Computed values

| Formula | Symmetry | System | Method | Isotropic surface stress f (tensile positive) [N/m] |
|---|---|---|---|---|
| monoclinic ScTi₅N₄ | C2/m | (11-2) surface, ScTi₅N₄-terminated, with ScTi₅N₄ beneath | r2SCAN | 2.8 |
| orthorhombic SrAu₂SnS₄ | I222 | (010) surface, AuS₂-terminated, with SrSn beneath | r2SCAN+rVV10 | 1.5 |
| trigonal In₂Se₃ | P-3m1 | (10-10) surface, terminated by Se (out of InSe), with In (out of InSe) and Se beneath | r2SCAN+rVV10 | 0.1 |
| orthorhombic BaGdAuSe₃ | Cmcm | (130) surface, Au-terminated, with BaSe beneath | r2SCAN+rVV10 | 0.6 |
| Ba3Sc2O7 | I4/mmm | (103) surface, ending in half a plane of Ba over O | r2SCAN | 0.6 |
| orthorhombic MgTa₂N₄ | Cmcm | (130) surface, N-terminated, with Mg beneath | r2SCAN | 4.0 |
| monoclinic CrF₄ | C2/c | (100) surface, F-terminated, with F and CrF beneath | r2SCAN+U+rVV10 | 0.0 |
| rhombohedral Hf₃NbC₂N₂ | R-3m | (01-18) surface, Hf₃NbC₂N₂-terminated, with Hf₃NbC₂N₂ beneath | r2SCAN | 3.6 |
| orthorhombic KBi₂CuS₄ | Cmc2₁ | (100) surface, terminated by a half layer of KBi₂CuS₄, with KBi₂CuS₄ beneath | r2SCAN | -0.2 |
| tetragonal Gd₂Cu₂Cd | P4/mbm | (201) surface, Cu-terminated, with Gd beneath | r2SCAN | 0.7 |
| BiCuSe2 | Pnma | (102) surface, ending in Se over 2 Cu | r2SCAN+rVV10 | -0.1 |
| tetragonal NdRh₂Ge₂ | I4/mmm | (103) surface, Rh-terminated, with Ge beneath | r2SCAN | -0.3 |
| tetragonal BaAg₂BiP | P4/nmm | (100) surface, BaAg₂BiP-terminated, with BaAg₂BiP beneath | r2SCAN+rVV10 | 1.3 |
| orthorhombic TmNiGa | Pnma | (101) surface, TmNi-terminated, with Tm beneath | r2SCAN | 0.6 |
| orthorhombic ordered Mg₀.₇₅Hg₀.₂₅Se | Pmn2₁ | (110) surface, MgSe-terminated, with MgSe and MgSe beneath | r2SCAN+rVV10 | 0.3 |
| monoclinic La₅Nb₂O₁₂ | C2/m | (11-2) surface, O-terminated, with NbO₄ beneath | r2SCAN | 0.8 |